DFT results

(111)-oriented Rh surface (space group Fm-3m), t_film = 6.5 Å by PBE -> work function 5.03 eV; vs experimental value: work function = 5.2 eV (single crystal, (111) face)
(111)-oriented L12 Zr3Al surface, t_film = 7.6 Å by r2SCAN -> work function 4.01 eV
(0001)-oriented D019 NbCo3 surface, t_film = 6.2 Å by RPBE -> work function 4.78 eV
(0001)-oriented 2H-Ag surface, t_film = 9.6 Å by PBE -> work function 4.51 eV; vs experimental value: Ag (phase not stated): work function = 4.6 eV (polycrystal, Richardson value with fitted prefactor, thermionic emission)
S2 Ta1, two-dimensional crystal by r2SCAN -> work function 5.18 eV
(010)-oriented Ge1 Si1 Th2 surface (space group Pmc21), t_film = 17.6 Å by PBEsol -> work function 3.47 eV
(10-10)-oriented Cd1 Mn1 Te2 surface (space group P-3m1), t_film = 14.7 Å by PBE (remark: not the ground state) -> work function 4.83 eV
(110)-oriented C1 O1 Zr2 surface (space group P4/mmm), t_film = 9.2 Å by PBE -> work function 2.68 eV